Calculated properties

[PBEsol] trigonal NbMoN2 (P3m1), 8 GPa: V/N = 11.9 Å^3/atom
[TPSS] trigonal SnSi5 (P3m1), +2.4% biaxial strain in (0001), no Poisson relaxation: strain energy per atom = 14.81 meV/atom, average of the two in-plane principal stresses (tension taken as positive) = 4.239 GPa
[mBJ] low clinoenstatite MgSiO3, (010) biaxial strain, ε = +1.6%: electron effective mass m* = 0.49 m_e
[PBEsol] ZrTa8AlC6 (P-6m2), -1.6% biaxial strain in the (0001) plane: strain perpendicular to the (0001) plane = 1.079 %
[WC] C15 LaIr2 (remark: doubtful): average DOS within approximately ±0.2 eV of the Fermi level = 0.528 states/eV per atom
[LDA] Mg6S3SeTe2 (P3m1): directionally averaged hole effective mass (harmonic mean) = 0.458 m_e
[LDA] cubic Y4Sb2Se3 (P-43m): enthalpy of formation = -0.97 eV per atom
[PET-OMat-S+D3(BJ) (machine-learned potential)] monoclinic HfZrS2Se2 (Pm), ε_[010] = +0.8%, uniaxial (remark: without LO-TO splitting): ω_max(Γ) = 308 cm^-1
[PBEsol] tetragonal InGa2NSb2 (I-4m2): D_calc = 6.079 g cm⁻³, mean nearest-neighbor separation = 2.405 Å, a-axis length = 3.938 Å, c-axis lattice parameter = 18.03 Å, average N-site bond length (4 nearest neighbors) = 2.138 Å
[PBEsol] In4P3As (Cm), +0.5% biaxial strain in the (001) plane: V/N = 26.2 Å^3/atom
[PBEsol] tetragonal CaTiO3 (remark: doubtful): directionally averaged hole effective mass (harmonic mean) = 1.873 m_e
[mBJ] orthorhombic CdHg2Zn2S5 (Imm2), (010) biaxial strain, ε = -1.5%: directionally averaged hole effective mass (harmonic mean) = 0.582 m_e
[PBE+D3(BJ)] hexagonal TaTe2 (P63/mmc): enthalpy of formation = -0.32 eV per atom
[LDA] hexagonal WP (P-6m2) (remark: doubtful: it includes the strain energy of another functional's geometry): enthalpy of formation = -0.51 eV per atom
[r2SCAN+rVV10] trigonal Ti4Nb2CN (P-3m1): average DOS within approximately ±0.2 eV of the Fermi level = 0.928 states/eV per atom
[SevenNet-0 (machine-learned potential)] monoclinic Ta3Hf2C5 (C2/m) (remark: without LO-TO splitting): ω_max(Γ) = 585 cm^-1